- Mn2RuC6N6 in P-31m, #162: MACE-MPA-0 (machine-learned potential) formation energy 0.1 eV per atom
- Ge4Zn2O4Br3Cl in P1, #1, pressure: 4 GPa: BEEF-vdW volume 18 Å³ per atom
- Mg3Pd4Al2 in P-3m1, #164: HSE12s+SOC density of states within about 0.2 eV of the Fermi level 0.290 states/eV per atom
- ZrTiSn2Se2 in P4mm, #99: r2SCAN lattice constant a 3.935 Å, lattice constant c 8.236 Å, density 6.960 g/cm³, mean distance to the nearest neighbour 2.778 Å, shortest distance from Ti to its first shell of neighbours 2.742 Å, longest distance from Ti to its first shell of neighbours 2.984 Å
- wurtzite MnS, pressure: 4.5 GPa: PBEsol (remark: not the ground state) orbital moment of the most magnetic element 0.013 μB
- TiCo in Pnma: HSE06 density of states within about 0.2 eV of the Fermi level 0.334 states/eV per atom
- C2H7ClN4O4Se in P-1: rVV10 (remark: without LO-TO splitting) highest zone-center phonon 3493 cm⁻¹
- Mg2Hg2S3Se in R3m, #160: PET-OMat-S (machine-learned potential) formation energy -0.8 eV per atom
- CH3N3O2Se in P-1, at 2 GPa: rVV10 lowest optical phonon at the zone centre (negative if imaginary) 53.85 cm⁻¹
- TiPt2Al5 in I4/mmm, -1.2% uniaxial strain along [100]: MN12-L density of states within about 0.2 eV of the Fermi level 0.270 states/eV per atom
- ordered Ga0.5Al0.5P in R3m, #160: PBEsol volume 20 Å³ per atom
- NbTaAl in P63/mmc, #194: PET-OMAD-S (machine-learned potential) volume 17 Å³ per atom
- Fe3CoSi4 in R3: PBEsol+DMFT largest lasting moment of a d shell in the paramagnet 0.388 μB, largest instantaneous moment of a d shell 1.635 μB, mass enhancement of the quasiparticles 1.547
- Li7NbO6 in R3, #146, (11-20) plane strained biaxially by +1%: MACE-MPA-0 (machine-learned potential) energy relative to the unstrained cell 1.055 meV/atom, mean in-plane stress, positive in tension 1.747 GPa
- HfZrSe2Te2 in C2/m, #12: r2SCAN+D3(BJ) density of states within about 0.2 eV of the Fermi level 0.090 states/eV per atom, shear modulus (Hill average) 21.21 GPa, Young's modulus (Hill average) 50.77 GPa, Poisson's ratio (Hill average) 0.197
- Cu2ZnSiTe4 in P1: r2SCAN onset of strong absorption (10 per μm) 1.478 eV, reflectance at 589 nm 32.23 %, refractive index at 589 nm 3.462, extinction coefficient at 589 nm 0.722, refractive index at 193 nm 1.690, extinction coefficient at 193 nm 2.178